First-principles data

Within rev-vdW-DF2, Si(CH3)3(OC(CH3)(CHC(CH3)(O))) adsorbed on the Ir(111) surface is found to have a d(O_ads–Ir_surf), shortest of 2.12 Å, a d(C_ads–Ir_surf), shortest of 2.12 Å, a longest C–C bond in the adsorbed species of 1.54 Å, a longest C-O bond length in the adsorbate of 1.47 Å, an O–Si bond length in the adsorbate of 1.73 Å and a longest Si-C bond length in the adsorbate of 1.88 Å.